Simulation summary

PBEsol ΔSCF on r2SCAN+rVV10 geometries predicts that a surface Mg atom (bonded to 5 O, and to N of the adsorbate; 0.1 Å above the adsorbate-free surface's top heavy atom; one of 3 alike) beside intact adsorbed Zr(NEtMe)4 on clean MgO(100) surface (θ = 0.71 nm⁻²) (remark: its lab check passed, but had no case like this; its calibration, in a metal, may not carry over) has a Mg 2p3/2 BE (vs. E_vac of the adsorbate-free surface, one-point calibration to experiment) of 53.42 eV.